L12 FePd₃, double counting: fixed, kelvin: 600 by r2SCAN+DMFT at 600 K with a fixed double counting → magnetic-ion contribution to the states at the poorer edge of the DMFT gap (0 if there is no gap or a wide band sets it) 0.00 %
Ga₃Mg₂Mn (Cmcm, no. 63), double counting: following, kelvin: 600 by r2SCAN+DMFT at 600 K → magnetic-ion contribution to the states at the poorer edge of the DMFT gap (0 if there is no gap or a wide band sets it) 0.00 %
Fe₇Mn (I4/mmm, no. 139), double counting: fixed, kelvin: 600 by r2SCAN+DMFT at 600 K with a fixed double counting → magnetic-ion contribution to the states at the poorer edge of the DMFT gap (0 if there is no gap or a wide band sets it) 0.00 %
Co₇Ni₃ (Amm2, no. 38), double counting: fixed, kelvin: 600 by r2SCAN+DMFT at 600 K with a fixed double counting → magnetic-ion contribution to the states at the poorer edge of the DMFT gap (0 if there is no gap or a wide band sets it) 0.00 %
GaIrNi (C2/m, no. 12), double counting: fixed, kelvin: 600 by r2SCAN+DMFT at 600 K with a fixed double counting → magnetic-ion contribution to the states at the poorer edge of the DMFT gap (0 if there is no gap or a wide band sets it) 0.00 %
Mn₂Se₃ (C2/m, no. 12), double counting: fixed, kelvin: 600 by r2SCAN+DMFT at 600 K with a fixed double counting → magnetic-ion contribution to the states at the poorer edge of the DMFT gap (0 if there is no gap or a wide band sets it) 0.00 %
Al₃Fe₃Si₂ (P-1, no. 2), double counting: fixed, kelvin: 600 by r2SCAN+DMFT at 600 K with a fixed double counting → magnetic-ion contribution to the states at the poorer edge of the DMFT gap (0 if there is no gap or a wide band sets it) 0.00 %
Co13Ir2 (P-1), double counting: fixed, kelvin: 300 by r2SCAN+DMFT at 300 K with a fixed double counting → magnetic-ion contribution to the states at the poorer edge of the DMFT gap (0 if there is no gap or a wide band sets it) 0.00 %
IrMgO₄ (P2₁/c, no. 14), double counting: following, kelvin: 600 by r2SCAN+DMFT at 600 K → magnetic-ion contribution to the states at the poorer edge of the DMFT gap (0 if there is no gap or a wide band sets it) 0.00 %
Ba₂CaO₆Os (Fm-3m, no. 225), double counting: following, kelvin: 600 by r2SCAN+DMFT at 600 K → magnetic-ion contribution to the states at the poorer edge of the DMFT gap (0 if there is no gap or a wide band sets it) 0.00 %